{"formula": "orthorhombic InYSr₂S₅", "sg": "Cmc2₁, #36", "xc": "DFT-r2SCAN", "hole effective mass along the c axis [m_e]": 1.2, "m_h* along a [m_e]": 1.4, "effective mass of holes in the b direction [m_e]": 4.3}
{"formula": "tetragonal RuTaY₂Si₂", "sg": "P4̄m2, #115", "xc": "DFT-r2SCAN", "enthalpy of formation [eV/atom]": -0.7}
{"formula": "cubic IrCo₂Fe", "sg": "Fm3̄m, #225", "xc": "DFT-r2SCAN", "enthalpy of formation [eV/atom]": -0.1}
{"formula": "triclinic C₆H₁₈Mn₂O₁₆", "sg": "P1̄, #2", "xc": "r2SCAN+U+rVV10", "Mn 3d PDOS per atom integrated over occupied states": 5.2, "Mn 3d-band center vs. VBM (occupied states) [eV]": -1.91, "H 1s PDOS per atom integrated over occupied states": 0.4, "H 1s-band center vs. VBM (occupied states) [eV]": -7.73, "C 2p PDOS per atom integrated over occupied states": 2.0, "C 2p-band center vs. VBM (occupied states) [eV]": -6.37}
{"formula": "monoclinic RhTaTi₃", "sg": "C2/m, #12", "xc": "DFT-r2SCAN", "mean Bader basin volume V_Bader of Ti [Å³]": 11.9, "mean Bader basin volume V_Bader of Ta [Å³]": 23.4, "mean Bader basin volume V_Bader of Rh [Å³]": 21.8}
{"formula": "orthorhombic NpCuCaSe₃", "sg": "Cmcm, #63", "xc": "DFT-r2SCAN", "electron DOS effective mass [m_e]": 0.51, "N_c at 300 K [cm^-3]": 9.1e+18, "gap to the next-higher conduction band in the same spin channel [eV]": 0.22, "energy of the opposite-spin conduction band minimum above the CBM [eV]": 0.45, "valence-band hole effective mass [m_e]": 0.78, "hole DOS effective mass [m_e]": 0.67}
{"formula": "monoclinic Zn₃Au₂Y", "sg": "C2/m, #12", "xc": "DFT-r2SCAN", "mean Bader basin volume V_Bader of Y [Å³]": 15.5, "mean Bader basin volume V_Bader of Au [Å³]": 25.2, "mean Bader basin volume V_Bader of Zn [Å³]": 14.4}
{"formula": "cubic Al₂Rh", "sg": "Fd3̄m, #227", "xc": "DFT-r2SCAN", "rhodium 4d density of states at the Fermi energy per eV per rhodium atom": 0.43, "aluminum 3p density of states at the Fermi energy per eV per aluminum atom": 0.29}